Relaxed structures from a DFT study of H on Sb's site in Al4Sb3As (P-43m)

They can include metastable forms and reference structures, such as a clean host or a free molecule. Learned potentials proposed many of the starting structures, and made any amorphous part.

A periodic cell (Al24As6HSb17, charge +2), relaxed in r2SCAN+rVV10:
48
Lattice="-6.0351 -6.0351 6.0351 -6.0351 6.0351 6.0351 -6.0351 0 -12.0703" pbc="T T T"
Al -7.779 1.134 -7.133
Sb -9.074 -3.008 -6.087
As -12.008 -0.043 -6.068
Sb -9.086 3.069 -5.968
As -6.029 -0.065 -5.944
Al -10.857 -4.373 -4.706
Al -13.297 -1.689 -4.721
Al -10.673 1.439 -4.565
Al -7.498 -1.554 -4.537
Al -4.679 1.478 -4.499
H -12.069 -3.038 -4.199
Sb -14.895 -0.205 -3.083
Sb -9.081 -0.029 -3.043
Sb -3.062 -0.028 -3.046
Sb -12.094 3.016 -2.994
Sb -6.119 3.075 -2.963
Sb -6.038 -3.038 -2.929
Al -13.547 1.413 -1.477
Al -10.639 4.589 -1.454
Al -4.579 -1.444 -1.4
Al -7.508 1.425 -1.417
Al -10.403 -1.142 -1.073
As -6.043 -0.003 0.018
Sb -9.073 3.019 -0.007
Sb -9.085 -3.078 0.067
As -12.164 0.066 0.106
Al -4.631 1.507 1.429
Al -7.494 4.568 1.443
Al -7.442 -1.481 1.465
Al -10.611 1.488 1.507
Al -13.636 -1.353 1.564
Sb -2.963 0.047 2.905
Sb -5.958 -3.086 2.988
Sb -9.038 -0.033 3.009
Sb -15.316 0.198 3.007
Sb -6.061 3.019 3.052
Al -7.502 -4.616 4.508
Al -4.536 -1.419 4.503
Al -10.627 -1.422 4.606
Al -13.55 1.419 4.606
Al -7.492 1.408 4.603
As -6.06 -6.02 5.979
Sb -9.042 -3.06 5.978
Sb -9.042 2.989 6.047
As -12.084 -0.012 6.054
Al -7.435 4.556 7.436
Al -10.524 1.334 7.482
Al -10.599 -1.43 10.587

A periodic cell (Al24As6HSb17), relaxed in r2SCAN+rVV10:
48
Lattice="-6.0351 -6.0351 6.0351 -6.0351 6.0351 6.0351 -6.0351 0 -12.0703" pbc="T T T"
Sb -8.792 0.235 -9.09
Al -10.429 -1.336 -7.609
Al -7.289 1.683 -7.317
Sb -9.048 -3.038 -6.133
As -6.039 0.011 -5.976
Sb -9.095 3.041 -5.953
Al -11.069 -4.083 -4.693
Al -13.009 -1.949 -4.716
Al -7.543 -1.492 -4.601
Al -10.651 1.369 -4.579
Al -13.434 4.643 -4.644
Al -4.62 1.452 -4.512
Sb -14.796 -0.303 -3.162
Sb -9.25 -0.224 -2.968
Sb -3.011 -0.044 -3.049
Sb -12.074 3.014 -3.036
Sb -6.174 3.031 -3.011
H -12.1 -3.022 -1.617
Al -16.579 -1.42 -1.5
Al -7.582 1.336 -1.467
Al -13.534 1.371 -1.524
Al -10.651 4.646 -1.484
Al -4.564 -1.486 -1.445
Al -10.86 -1.684 -1.273
Sb -9.081 3.02 -0.062
As -12.159 -0.025 0.046
As -6.007 -0.006 -0.016
Sb -9.053 -3.054 0.074
Al -7.41 -1.472 1.449
Al -10.621 1.439 1.423
Al -4.518 1.487 1.39
Al -7.469 4.546 1.403
Al -13.715 -1.305 1.551
Sb -5.863 -3.045 2.964
Sb -9.035 -0.021 2.985
Sb -15.385 0.303 2.961
Sb -12.08 3.001 3.013
Sb -5.999 3.007 3
Al -7.45 -4.595 4.477
Al -10.639 -1.466 4.552
Al -13.57 1.44 4.576
Al -7.448 1.413 4.574
As -5.99 -5.973 5.949
Sb -8.993 -3.023 5.935
As -5.955 -0.075 5.956
As -12.064 -0.011 6.005
Sb -8.994 3.006 6.044
Al -10.458 1.298 7.467

A periodic cell (Al24As6HSb17, charge -2), relaxed in r2SCAN+rVV10:
48
Lattice="-6.0351 -6.0351 6.0351 -6.0351 6.0351 6.0351 -6.0351 0 -12.0703" pbc="T T T"
Sb -8.782 0.203 -9.008
Al -10.449 -1.368 -7.561
Al -6.948 1.876 -7.538
Sb -9.105 -3.081 -6.051
As -11.994 -0.089 -6.055
As -6.05 0.004 -6.022
Sb -8.998 2.954 -6.031
Al -7.549 -1.462 -4.616
Al -10.564 1.353 -4.574
Al -4.602 1.422 -4.565
Al -13.486 4.597 -4.59
Al -11.157 -4.159 -4.541
Al -12.908 -1.885 -4.461
Sb -14.928 -0.25 -3.131
H -12.078 -1.388 -3.018
Sb -3.014 -0.042 -3.023
Sb -12.07 2.955 -3.024
Sb -6.128 2.998 -3.004
Sb -9.216 -0.254 -2.921
Al -11.234 -1.887 -1.584
Al -4.588 -1.516 -1.453
Al -7.557 1.308 -1.48
Al -13.576 1.354 -1.473
Al -10.652 4.597 -1.456
Al -16.588 -1.461 -1.43
Sb -9.167 -3.012 -0.049
As -12.148 -0.086 0.008
As -6.011 -0.037 0.007
Sb -9.069 2.968 -0.034
Al -7.489 -1.522 1.411
Al -10.652 1.37 1.411
Al -4.489 1.424 1.439
Al -7.479 4.514 1.442
Al -13.69 -1.365 1.517
Sb -5.941 -3.036 2.997
Sb -9.052 -0.055 3.011
Sb -15.352 0.205 2.966
Sb -12.101 2.966 2.991
Sb -6.003 2.963 3.036
Al -7.464 -4.613 4.558
Al -10.614 -1.521 4.614
Al -13.611 1.426 4.59
Al -7.454 1.369 4.614
As -12.092 -0.038 6.02
Sb -8.936 -3.013 6.075
Sb -9.037 2.969 6.059
Al -10.551 1.312 7.507
As -12.051 0.002 12.047

A periodic cell (Al24As6HSb17, charge -4), relaxed in r2SCAN+rVV10 with forces of up to 0.11 eV/Å left:
48
Lattice="-6.0351 -6.0351 6.0351 -6.0351 6.0351 6.0351 -6.0351 0 -12.0703" pbc="T T T"
Sb -8.986 0.096 -8.989
Al -7.053 2.006 -8.033
Al -10.583 -1.387 -7.458
As -6.081 0.123 -6.164
Sb -8.976 2.961 -6.126
As -12.067 -5.959 -5.956
Sb -9.161 -3.056 -5.943
As -12.096 -0.093 -5.928
Al -7.517 -1.363 -4.698
Al -4.603 1.466 -4.665
Al -10.591 1.452 -4.638
Al -11.14 -4.085 -4.196
Al -12.939 -1.998 -4.008
Sb -6.085 -3.011 -3.07
Sb -14.964 -0.153 -3.046
Sb -9.148 -0.096 -3
Sb -3.04 0.022 -3.026
Sb -12.091 3.003 -3.011
H -11.094 -3.538 -2.467
Al -11.13 -1.804 -1.935
Al -4.607 -1.479 -1.47
Al -7.532 1.4 -1.5
Al -10.638 4.645 -1.467
Al -16.631 -1.385 -1.359
Al -13.59 1.446 -1.398
Sb -9.171 -2.931 -0.136
As -12.077 -0.067 -0.074
As -6.053 -0.008 -0.007
Sb -9.071 3.011 -0.014
Al -7.523 -1.505 1.407
Al -13.598 -1.4 1.427
Al -10.674 1.398 1.403
Al -4.546 1.426 1.447
Al -1.471 -1.403 1.465
Al -7.485 4.56 1.471
Sb -15.217 0.112 2.929
Sb -12.085 -2.999 3.017
Sb -6.022 -3.026 3.027
Sb -9.051 -0.004 3.024
Sb -6.012 3.011 3.064
Al -7.506 -4.583 4.646
Al -13.602 1.441 4.572
Al -10.571 -1.498 4.656
Al -7.43 1.386 4.653
As -12.082 -0.002 6.036
Sb -9.058 2.996 6.045
Sb -8.931 -2.959 6.203
Al -10.568 1.367 7.541

A periodic cell (Al24As6HSb17, charge -3, atomic moments summing to 0.3 μB), relaxed in r2SCAN+rVV10 with forces of up to 0.12 eV/Å left:
48
Lattice="-6.0351 -6.0351 6.0351 -6.0351 6.0351 6.0351 -6.0351 0 -12.0703" pbc="T T T"
Al -7.46 -1.429 -10.612
Sb -8.854 0.166 -9.001
Al -7.034 1.983 -7.719
Al -10.487 -1.386 -7.51
As -6.063 0.068 -6.111
As -12.045 -5.972 -5.976
Sb -9.075 -3.081 -6.03
As -12.052 -0.15 -5.987
Sb -9.031 2.953 -6.047
Al -7.504 -1.421 -4.662
Al -10.583 1.34 -4.586
Al -4.597 1.423 -4.611
Al -11.075 -4.067 -4.373
Al -12.993 -2.001 -4.281
Sb -14.974 -0.231 -3.096
H -12.067 -1.323 -3.019
Sb -9.166 -0.235 -2.95
Sb -3.016 -0.032 -3.025
Sb -12.069 2.954 -3.023
Sb -6.107 2.996 -3.029
Al -11.148 -1.98 -1.741
Al -4.581 -1.523 -1.457
Al -13.559 1.346 -1.46
Al -7.54 1.323 -1.505
Al -10.644 4.61 -1.469
Al -16.633 -1.424 -1.385
Sb -9.133 -3.013 -0.068
As -12.091 -0.138 -0.056
As -6.025 -0.045 -0.001
Sb -9.071 2.964 -0.041
Al -7.493 -1.53 1.417
Al -10.661 1.348 1.386
Al -4.519 1.414 1.439
Al -7.485 4.509 1.447
Al -13.652 -1.386 1.466
Sb -5.962 -3.039 3.02
Sb -9.052 -0.046 3.012
Sb -15.282 0.167 2.953
Sb -12.088 2.97 2.969
Sb -6.014 2.966 3.058
Al -7.474 -4.612 4.599
Al -10.608 -1.53 4.61
Al -7.441 1.343 4.643
Al -13.584 1.416 4.585
As -12.079 -0.045 6.025
Sb -8.968 -3.013 6.095
Sb -9.034 2.963 6.065
Al -10.565 1.325 7.531

A periodic cell (Al24As6HSb17, charge -1, atomic moments summing to 0.3 μB), relaxed in r2SCAN+rVV10:
48
Lattice="-6.0351 -6.0351 6.0351 -6.0351 6.0351 6.0351 -6.0351 0 -12.0703" pbc="T T T"
Sb -8.875 0.136 -9.075
Al -10.494 -1.383 -7.573
Al -7.227 1.619 -7.479
Sb -9.12 -3.054 -6.055
As -11.99 -0.068 -6.06
As -6.048 -0.015 -5.992
Sb -9.016 3.007 -6.016
Al -7.549 -1.482 -4.601
Al -10.596 1.41 -4.595
Al -4.619 1.471 -4.57
Al -13.464 4.608 -4.632
Al -11.131 -4.15 -4.549
Al -12.916 -1.899 -4.51
Sb -14.825 -0.251 -3.113
Sb -9.166 -0.129 -2.971
Sb -3.028 -0.007 -3.042
Sb -12.07 3.004 -3.023
Sb -6.111 3.057 -3.005
H -12.13 -3.067 -1.739
Al -10.964 -1.624 -1.527
Al -4.578 -1.477 -1.455
Al -16.569 -1.424 -1.457
Al -13.555 1.408 -1.462
Al -7.526 1.383 -1.468
Al -10.636 4.622 -1.461
Sb -9.138 -2.988 -0.04
As -12.127 -0.008 0.03
As -6.007 -0.001 -0.006
Sb -9.056 3.015 -0.028
Al -7.461 -1.489 1.411
Al -10.623 1.432 1.436
Al -4.514 1.475 1.413
Al -7.468 4.559 1.443
Al -13.665 -1.326 1.515
Sb -5.931 -3.053 2.963
Sb -9.024 -0.023 3.001
Sb -15.345 0.239 2.969
Sb -12.092 2.994 3.017
Sb -5.992 3.008 3.029
Al -7.468 -4.595 4.53
Al -10.591 -1.47 4.603
Al -13.584 1.441 4.593
Al -7.435 1.398 4.598
As -6.006 -5.998 5.985
Sb -8.93 -2.99 6.048
As -12.066 -0.012 6.026
Sb -9.015 2.992 6.031
Al -10.484 1.313 7.489

A periodic cell (Al24As6HSb17, charge +1, atomic moments summing to 0.3 μB), relaxed in r2SCAN+rVV10:
48
Lattice="-6.0351 -6.0351 6.0351 -6.0351 6.0351 6.0351 -6.0351 0 -12.0703" pbc="T T T"
Sb -8.895 0.153 -9.075
Al -10.514 -1.377 -7.566
Al -7.413 1.528 -7.304
Sb -9.047 -3.001 -6.094
As -11.997 -0.04 -6.067
As -6.046 -0.012 -5.94
Sb -9.079 3.047 -5.947
Al -10.834 -4.368 -4.717
Al -13.284 -1.691 -4.719
Al -13.485 4.598 -4.595
Al -7.534 -1.485 -4.537
Al -10.635 1.404 -4.543
Al -4.641 1.457 -4.489
H -12.054 -3.035 -4.319
Sb -14.896 -0.207 -3.067
Sb -6.057 -3.035 -2.974
Sb -9.203 -0.149 -2.957
Sb -3.046 -0.033 -3.005
Sb -12.079 3.016 -3.002
Sb -6.165 3.029 -2.969
Al -16.622 -1.456 -1.459
Al -13.522 1.401 -1.464
Al -4.596 -1.471 -1.406
Al -7.575 1.368 -1.418
Al -10.666 4.611 -1.423
Al -10.786 -1.547 -1.264
As -6.042 -0.007 0.024
Sb -9.086 3.018 -0.002
Sb -9.09 -3.054 0.087
As -12.154 0.014 0.095
Al -4.584 1.469 1.444
Al -7.46 -1.464 1.475
Al -10.621 1.453 1.486
Al -7.501 4.565 1.454
Al -13.667 -1.336 1.564
Sb -5.935 -3.048 3
Sb -9.055 -0.026 3.038
Sb -15.322 0.21 3.039
Sb -6.042 3.008 3.038
Al -7.482 -4.596 4.517
Al -10.661 -1.456 4.596
Al -7.486 1.422 4.612
Al -13.563 1.453 4.629
As -6.05 -6.018 5.982
Sb -9.043 -3.054 5.983
As -12.088 -0.014 6.053
Sb -9.037 3.004 6.069
Al -10.526 1.337 7.492

A periodic cell (Al24As6HSb17, charge +2), relaxed in r2SCAN+rVV10 with forces of up to 0.17 eV/Å left:
48
Lattice="-6.0351 -6.0351 6.0351 -6.0351 6.0351 6.0351 -6.0351 0 -12.0703" pbc="T T T"
Al -7.702 1.185 -7.216
As -12.001 0.037 -6.096
Sb -9.114 -3.02 -6.014
As -6.016 -0.044 -5.971
Sb -9.041 3.074 -6.013
Al -10.834 -4.447 -4.561
Al -7.507 -1.516 -4.557
Al -10.651 1.492 -4.568
Al -4.65 1.48 -4.516
H -11.892 -3.467 -3.802
Sb -6.048 -3 -2.951
Sb -15.027 -0.026 -2.997
Sb -9.083 0.003 -3.049
Sb -3.041 0.008 -3.027
Sb -12.091 3.046 -3.004
Sb -6.095 3.059 -2.98
Al -10.615 4.592 -1.455
Al -4.584 -1.421 -1.423
Al -13.536 1.498 -1.433
Al -7.508 1.452 -1.419
Al -10.432 -1.162 -1.144
Sb -9.091 -3.057 0.03
As -6.045 0.014 0.009
Sb -9.073 3.027 0.01
As -12.141 0.073 0.078
Al -4.625 1.49 1.449
Al -7.503 4.608 1.435
Al -13.584 -1.372 1.535
Al -7.478 -1.442 1.451
Al -10.623 1.503 1.512
Sb -2.977 0.026 2.934
Sb -6.011 -3.027 2.993
Sb -9.055 -0.007 3.018
Sb -15.221 0.125 3.012
Sb -6.051 3.051 3.008
Al -7.455 -4.613 4.537
Al -4.544 -1.445 4.533
Al -10.63 -1.429 4.6
Al -13.536 1.436 4.588
Al -7.495 1.471 4.555
Sb -9.033 -3.064 5.997
As -12.079 0.007 6.041
Sb -9.048 3.02 6.027
Al -7.594 -1.281 7.239
Al -7.444 4.579 7.427
Al -10.595 1.432 7.464
Al -10.629 -1.445 10.603
As -12.058 0.012 12.04

A periodic cell (Al24As6HSb17, charge +2), relaxed in r2SCAN+rVV10 with forces of up to 0.14 eV/Å left:
48
Lattice="-6.0351 -6.0351 6.0351 -6.0351 6.0351 6.0351 -6.0351 0 -12.0703" pbc="T T T"
Al -7.672 1.189 -7.268
Sb -9.019 3.07 -6.054
Sb -9.12 -3.021 -6.023
As -5.991 -0.041 -6.013
Al -7.492 -1.506 -4.6
Al -10.635 1.499 -4.603
Al -4.621 1.476 -4.554
Al -10.798 -4.479 -4.541
H -11.831 -3.567 -3.681
Sb -9.062 0.012 -3.088
Sb -3.017 0.013 -3.052
Sb -6.032 -2.996 -2.996
Sb -15.035 -0.004 -3.015
Sb -12.081 3.045 -3.034
Al -4.569 -1.42 -1.459
Al -13.533 1.508 -1.452
Al -7.489 1.453 -1.451
Al -10.592 4.584 -1.489
Al -10.414 -1.161 -1.192
Sb -9.075 -3.059 -0.018
As -6.029 0.014 -0.024
As -12.123 0.071 0.036
Sb -9.051 3.026 -0.02
Al -7.473 -1.438 1.409
Al -4.613 1.487 1.425
Al -7.486 4.611 1.405
Al -13.548 -1.391 1.491
Al -10.606 1.499 1.474
Sb -2.975 0.015 2.911
Sb -12.102 -2.987 3.021
Sb -6.011 -3.015 2.962
Sb -9.044 -0.01 2.987
Sb -15.168 0.09 2.984
Sb -6.033 3.058 2.979
Al -7.436 -4.606 4.519
Al -4.543 -1.448 4.514
Al -13.509 1.435 4.549
Al -7.488 1.481 4.517
Al -10.614 -1.433 4.571
As -5.961 0.051 5.943
Sb -9.018 -3.062 5.981
As -12.061 0.008 6.009
Sb -9.039 3.022 5.999
Al -7.628 -1.224 7.192
Al -10.594 1.444 7.436
Al -7.438 4.579 7.4
Al -10.62 -1.44 10.587
As -12.044 0.018 12.029

A periodic cell (Al24As6HSb17, charge +1, atomic moments summing to 0.3 μB), relaxed in r2SCAN+rVV10 with forces of up to 0.10 eV/Å left:
48
Lattice="-6.0351 -6.0351 6.0351 -6.0351 6.0351 6.0351 -6.0351 0 -12.0703" pbc="T T T"
Sb -8.918 0.117 -9.113
Al -7.522 1.406 -7.26
Sb -9.037 -3 -6.109
As -11.986 -0.038 -6.08
Sb -9.072 3.066 -5.955
As -6.037 -0.021 -5.943
Al -10.823 -4.369 -4.741
Al -13.254 -1.694 -4.719
Al -13.465 4.582 -4.62
Al -7.524 -1.497 -4.528
Al -10.62 1.405 -4.548
Al -4.636 1.485 -4.508
H -12.04 -3.047 -4.361
Sb -14.878 -0.205 -3.082
Sb -6.048 -3.043 -2.966
Sb -9.182 -0.139 -2.96
Sb -3.054 -0.031 -3.027
Sb -12.07 3.013 -3.012
Sb -6.157 3.041 -2.973
Al -13.505 1.395 -1.467
Al -4.594 -1.464 -1.413
Al -7.566 1.378 -1.428
Al -10.657 4.611 -1.444
Al -10.824 -1.562 -1.339
As -6.04 -0.003 0.017
Sb -9.08 3.025 -0.013
Sb -9.103 -3.025 0.054
As -12.124 0.023 0.083
Al -4.587 1.484 1.424
Al -7.497 4.573 1.439
Al -7.463 -1.467 1.461
Al -10.614 1.462 1.479
Al -13.637 -1.318 1.551
Sb -5.944 -3.061 2.98
Sb -9.048 -0.022 3.029
Sb -15.316 0.212 3.02
Sb -6.041 3.012 3.023
Al -7.486 -4.606 4.502
Al -4.494 -1.401 4.487
Al -10.65 -1.452 4.59
Al -7.476 1.42 4.599
Al -13.571 1.456 4.631
Sb -9.025 -3.047 5.977
As -12.081 -0.009 6.043
Sb -9.031 3.002 6.052
Al -10.514 1.335 7.483
Al -10.579 -1.452 10.58
As -12.075 0.012 11.997

A periodic cell (Al24As6HSb17, charge -1, atomic moments summing to 0.4 μB), relaxed in r2SCAN+rVV10:
48
Lattice="-6.0351 -6.0351 6.0351 -6.0351 6.0351 6.0351 -6.0351 0 -12.0703" pbc="T T T"
Al -7.131 1.431 -7.873
Al -10.601 -1.483 -7.502
Sb -8.863 2.938 -6.225
As -6.074 -0.063 -6.093
As -12.016 -0.083 -6
Sb -9.276 -3.129 -5.918
Al -7.575 -1.508 -4.66
Al -10.531 1.46 -4.686
Al -4.672 1.429 -4.641
Al -13.013 -1.832 -4.372
Al -11.335 -4.331 -4.271
Sb -14.926 -0.184 -3.087
Sb -3.071 -0.009 -3.063
Sb -12.077 2.959 -3.051
Sb -6.096 -3.032 -3.027
Sb -9.049 0.002 -3.042
H -11.94 -1.738 -2.711
Al -4.614 -1.48 -1.471
Al -10.817 -1.305 -1.543
Al -7.476 1.423 -1.455
Al -10.622 4.543 -1.472
Al -16.587 -1.44 -1.427
Al -13.625 1.45 -1.424
Sb -9.219 -3.007 -0.137
As -6.042 -0.031 -0.003
As -0.034 -0.018 0.004
Sb -9.05 2.982 -0.002
As -12.132 0.066 0.052
Al -7.529 -1.531 1.376
Al -13.622 -1.408 1.439
Al -4.566 1.422 1.439
Al -10.623 1.445 1.484
Al -7.485 4.545 1.461
Sb -15.305 0.096 2.934
Sb -6.025 -3.091 2.968
Sb -12.105 -2.994 3.013
Sb -9.04 -0.065 3.01
Sb -2.986 -0.049 2.976
Sb -6.015 2.987 3.057
Al -13.615 1.397 4.537
Al -7.514 -4.637 4.564
Al -10.588 -1.499 4.633
Al -7.455 1.354 4.608
As -12.105 -0.035 6.014
Sb -9.08 2.938 5.987
Sb -8.947 -3.029 6.116
Al -7.503 4.511 7.419
Al -10.562 1.319 7.478

A periodic cell (Al24As6HSb17, charge -2), relaxed in r2SCAN+rVV10 with forces of up to 0.12 eV/Å left:
48
Lattice="-6.0351 -6.0351 6.0351 -6.0351 6.0351 6.0351 -6.0351 0 -12.0703" pbc="T T T"
Sb -9.017 0.016 -9.081
Al -7.322 1.417 -7.539
Sb -8.929 3.046 -6.105
Sb -9.146 -3.051 -6.04
As -11.998 -0.052 -5.975
As -6.06 -0.049 -5.977
Al -7.58 -1.475 -4.591
Al -10.529 1.48 -4.649
Al -4.644 1.515 -4.613
Al -11.162 -4.166 -4.514
Al -12.674 -1.863 -4.173
Sb -14.892 -0.157 -3.116
Sb -6.1 -3.033 -2.999
Sb -9.127 -0.031 -2.986
Sb -3.068 0.041 -3.039
Sb -12.058 3.008 -3.049
H -12.263 -4.148 -2.637
Al -11.158 -1.47 -1.81
Al -16.581 -1.384 -1.472
Al -4.62 -1.449 -1.465
Al -7.515 1.435 -1.463
Al -13.578 1.463 -1.46
Al -10.636 4.619 -1.469
Al -7.604 -4.59 -1.434
Sb -9.287 -2.917 -0.192
As -6.047 0.011 -0.002
As -12.113 0.06 0.009
Sb -9.063 3.033 0
Al -7.573 -1.487 1.36
Al -4.543 1.485 1.417
Al -13.611 -1.299 1.487
Al -10.645 1.46 1.459
Al -7.486 4.582 1.483
Sb -15.328 0.205 2.941
Sb -6.062 -3.027 2.975
Sb -12.12 -2.939 3.049
Sb -9.054 -0.015 3.03
Sb -6.015 3.004 3.062
Al -4.571 -1.424 4.545
Al -7.528 -4.576 4.599
Al -7.448 1.382 4.646
Al -10.562 -1.481 4.687
As -6.036 -6.011 6.006
As -12.1 0.005 6.044
Sb -9.069 2.999 6.019
Sb -8.862 -2.943 6.213
Al -7.468 4.587 7.435
Al -10.563 1.372 7.523

A periodic cell (Al24As6HSb17, charge -2), relaxed in r2SCAN+rVV10 with forces of up to 0.10 eV/Å left:
48
Lattice="-6.0351 -6.0351 6.0351 -6.0351 6.0351 6.0351 -6.0351 0 -12.0703" pbc="T T T"
Sb -8.929 0.04 -9.059
Al -7.017 1.554 -7.788
Al -10.566 -1.416 -7.518
Sb -8.896 2.94 -6.163
As -6.036 -0.034 -6.066
As -12.01 -0.019 -6.03
Sb -9.281 -3.082 -5.907
Al -10.543 1.479 -4.655
Al -4.588 1.473 -4.666
Al -7.576 -1.458 -4.644
Al -11.262 -4.362 -4.23
Al -12.821 -1.674 -4.21
Sb -14.929 -0.123 -3.076
Sb -3.014 0.03 -3.06
Sb -9.125 -0.048 -3.004
Sb -12.085 2.988 -3.022
Al -11.131 -1.541 -1.808
H -12.128 -3.009 -1.594
Al -4.586 -1.46 -1.505
Al -7.476 1.411 -1.494
Al -10.6 4.565 -1.461
Al -16.559 -1.433 -1.424
Al -13.643 1.484 -1.39
Sb -9.205 -2.938 -0.207
As -18.088 0 -0.009
As -12.124 0.014 -0.034
As -5.997 0.001 -0.023
Sb -9.017 2.991 -0.009
Al -7.516 -1.5 1.334
Al -13.582 -1.407 1.435
Al -10.632 1.417 1.409
Al -4.486 1.457 1.424
Al -7.448 4.569 1.453
Sb -12.05 -2.987 3.008
Sb -6.008 -3.029 2.955
Sb -9.027 -0.034 2.982
Sb -15.234 0.086 2.954
Sb -12.101 3.003 2.969
Sb -5.974 3.006 3.029
Al -7.466 -4.587 4.587
Al -10.522 -1.493 4.647
Al -13.582 1.429 4.556
Al -7.437 1.397 4.578
As -12.061 -0.013 6.011
Sb -9.051 2.98 5.984
Sb -8.824 -2.948 6.189
Al -7.47 4.562 7.427
Al -10.551 1.367 7.483

A periodic cell (Al24As6HSb17, charge -2), relaxed in r2SCAN+rVV10:
48
Lattice="-6.0351 -6.0351 6.0351 -6.0351 6.0351 6.0351 -6.0351 0 -12.0703" pbc="T T T"
Al -7.463 -1.368 -10.605
Sb -8.873 0.21 -8.989
Al -6.976 1.826 -7.585
Al -10.516 -1.325 -7.535
As -12.039 -5.988 -6.05
Sb -9.147 -3.015 -6.014
As -12.01 0.002 -6.023
As -6.045 0.051 -6
Sb -8.939 3.016 -6.041
Al -7.572 -1.399 -4.595
Al -10.562 1.464 -4.593
Al -4.584 1.483 -4.57
Al -11.099 -4.217 -4.472
Al -12.85 -1.808 -4.38
Sb -14.863 -0.161 -3.088
H -12.055 -4.454 -3.016
Sb -6.065 -2.998 -3.033
Sb -3.007 0.028 -3.007
Sb -12.064 3.043 -3.007
Sb -6.082 3.043 -2.982
Sb -9.263 -0.16 -2.93
Al -11.273 -1.815 -1.636
Al -7.57 1.376 -1.471
Al -16.549 -1.402 -1.42
Al -4.588 -1.446 -1.448
Al -13.562 1.461 -1.422
Al -10.624 4.666 -1.443
Sb -9.183 -2.946 -0.086
As -12.116 -0.003 0.006
As -6.024 0.021 0.007
Sb -9.053 3.04 -0.007
Al -7.499 -1.47 1.408
Al -10.637 1.443 1.429
Al -4.51 1.477 1.445
Al -13.609 -1.328 1.521
Al -7.46 4.588 1.469
Sb -5.963 -2.995 3.003
Sb -9.044 0.002 3.027
Sb -15.247 0.207 2.976
Sb -5.984 3.035 3.051
Al -7.462 -4.553 4.592
Al -10.584 -1.47 4.65
Al -7.45 1.445 4.623
Al -13.575 1.478 4.61
As -12.061 0.021 6.049
Sb -8.899 -2.945 6.143
Sb -9.032 3.039 6.062
Al -10.515 1.375 7.526

A periodic cell (Al24As6HSb17, charge -2), relaxed in r2SCAN+rVV10 with forces of up to 0.10 eV/Å left:
48
Lattice="-6.0351 -6.0351 6.0351 -6.0351 6.0351 6.0351 -6.0351 0 -12.0703" pbc="T T T"
Sb -8.922 0.048 -9.066
Al -7.096 1.546 -7.688
Al -10.555 -1.41 -7.52
Sb -8.922 2.963 -6.12
As -12.002 -0.038 -6.013
As -6.037 -0.041 -6.038
Sb -9.248 -3.079 -5.934
Al -7.575 -1.465 -4.625
Al -10.546 1.464 -4.634
Al -4.593 1.479 -4.648
Al -11.253 -4.312 -4.302
Al -12.768 -1.738 -4.19
Sb -14.907 -0.147 -3.083
Sb -3.019 0.03 -3.05
Sb -9.116 -0.05 -2.984
Sb -12.08 2.988 -3.019
Al -11.137 -1.536 -1.81
H -12.14 -3.078 -1.669
Al -4.585 -1.464 -1.492
Al -7.474 1.416 -1.482
Al -10.605 4.576 -1.461
Al -16.56 -1.43 -1.437
Al -13.628 1.469 -1.399
Sb -9.22 -2.931 -0.194
As -12.121 0.012 -0.02
As -5.998 0 -0.016
Sb -9.026 2.997 -0.007
Al -7.519 -1.5 1.344
Al -10.632 1.419 1.422
Al -4.488 1.464 1.421
Al -13.591 -1.384 1.459
Al -7.454 4.566 1.464
Sb -12.059 -2.978 3.02
Sb -6.005 -3.027 2.962
Sb -9.026 -0.033 2.994
Sb -15.26 0.121 2.957
Sb -12.104 2.998 2.987
Sb -5.978 2.997 3.037
Al -7.473 -4.582 4.589
Al -13.592 1.434 4.575
Al -7.433 1.386 4.597
Al -10.526 -1.49 4.657
As -12.066 -0.012 6.025
Sb -9.046 2.978 5.998
Sb -8.829 -2.944 6.191
Al -7.456 4.567 7.426
Al -10.544 1.359 7.498
As -12.05 -0.001 12.044
